Calculations on a tantalum atom occupying a hafnium lattice site (TaHf) in baddeleyite-type HfO2 (charge 0, spin 1/2, about C1 symmetry, nucleus: O with 1 Ta at 2.14 Å and 3 Hf at 2.17 to 2.27 Å, 2.14 Å from the atom with the most spin) with DD-PBE0 on HSE06 geometries yield an isotropic ¹⁷O hyperfine coupling a of 1.51 MHz, an axial ¹⁷O hyperfine coupling b (A∥ = a + 2b) of -3.92 MHz, a quadrupole coupling eQVzz/h of ¹⁷O of -1.14 MHz and a net spin on the atom (in its Voronoi cell) of 0.039 electrons.
Calculations on the carbon-copper pair (C_O–Cu_i) in quartz (SiO2) in #154 (charge 0, spin 1/2, about C1 symmetry, nucleus: O with 2 Si at 1.61 Å, 3.36 Å from the atom with the most spin) with DFT-HSE06 yield an isotropic ¹⁷O hyperfine coupling a of -4.18 MHz, an axial ¹⁷O hyperfine coupling b (A∥ = a + 2b) of -0.95 MHz, a quadrupole coupling eQVzz/h of ¹⁷O of -5.55 MHz, a field-gradient asymmetry η of 0.23, a net spin on the atom (in its Voronoi cell) of 0.010 electrons and a net p spin on the atom (in its PAW sphere) of 0.003 electrons.
With DD-PBE0 on HSE06 geometries, we obtain for Si on Al's site next to a vacancy of O in alpha-Al2O3 in R-3c (charge -2, spin 1/2, about C1 symmetry, nucleus: O with 4 Al at 1.85 to 1.97 Å, 2.96 Å from the atom with the most spin) an isotropic ¹⁷O hyperfine coupling a of -33.2 MHz, an axial ¹⁷O hyperfine coupling b (A∥ = a + 2b) of -3.14 MHz, a quadrupole coupling eQVzz/h of ¹⁷O of 1.89 MHz and a net spin on the atom (in its Voronoi cell) of 0.033 electrons.